DFT results

- amorphous HfO2 surface with an OH density of 6.7 nm⁻², reaction [C3H4F3S]* + HfCl4 → Cl* + [C3H4F3S]HfCl3 at a full inhibitor layer of CF3C2H4SH (bound by CF3C2H4SH + OH* → C3H4SF3* + H2O; 3.3 per nm²), A = 1.19 nm², P = 10 Pa: transition-state theory on ωB97M-V//r2SCAN+rVV10 (remark: not checked against measurements; from a constrained structure, not a true saddle; one patch of a glass that a learned potential made; the constraint may raise the top; the products lie above the transition state; with estimated vibrations) log10 of the rate constant of the reaction from the adsorbed state in s⁻¹ (250 °C) 5.2
- clean TiN(100), (ethylcyclopentadienyl)(pyrrolyl)ruthenium adsorbed on a full inhibitor layer of bis(dimethylamino)dimethylsilane (bound by SiMe2(NMe2)2 → SiC4H12N* + C2H6N*; 1.1 per nm²), 1.78 nm² supercell: optB88-vdW//r2SCAN+rVV10 (remark: not checked against measurements; its electronic state is in doubt) molecular adsorption energy (negative if bound) -0.80 eV